crystal & system & method & remark & distance of the leaving Se from the Se under attack [angstrom] & distance between the attacked Se and the O of the molecule [angstrom] & O–H distance (O from the molecule, H the transferred atom) [angstrom] & Se(leaving)–H(transferred) distance [angstrom] \\
\hline
amorphous GeSe₂ network & reaction Se-Se + CH3OH → Se-OCH3 + H-Se of one molecule with one Se-Se bond, at one 2.31 Å bond picked for a low product, with the attacked Se bonded to 1 Se and 1 Ge, and the leaving Se to 1 Se and 1 Ge at an angle of 108° to the bond, in the product & r²SCAN+rVV10 & a learned potential made the glass & 3.76 & 1.84 & 3.29 & 1.49 \\